DFT results

an O vacancy with 2 N in place of 2 O beside it near the interface of amorphous SiO2 on amorphous InGaZnO4, 0.8 Å into the amorphous InGaZnO4 from interface 1; HSE (remark: one site in one model); net magnetic moment (spin only) in charge state +1: 1 μ_B; largest atomic Hirshfeld spin population, on N, charge state +1: 0.60 μ_B
near-interface O vacancy in SiO₂/4H-SiC(11-20), site in the amorphous SiO₂ film, 3.9 Å off interface 1, CN = 2 (Si); HSE (remark: one site in one model); net magnetic moment (spin only) in charge state +2: 0.00 μ_B; minimum silicon–silicon separation across the vacancy in the +2 charge state: 4.21 Å